| formula | space group | case | theory | result |
|---|---|---|---|---|
| triclinic Mg₄AlIn₃P₄O₂₀ | P1 | - | PBEsol | max. Γ phonon freq. (computed cell) 1086 1/cm |
| ZnSiN2 | R3m | - | PBE | me* 0.20 m0 |
| cubic LiPd₂Sn | Fm-3m | Au substituting for Pd (AuPd), 1/16 substitution | AM05 | density of states within about 0.4 eV of the Fermi energy 0.392 states/eV per atom |
| trigonal HfTa₂C₃ | P-3m1 | neutral Ta on the Hf site (TaHf), 24-site supercell | PBE | density of states within about 0.4 eV of the Fermi energy 0.304 states/eV per atom |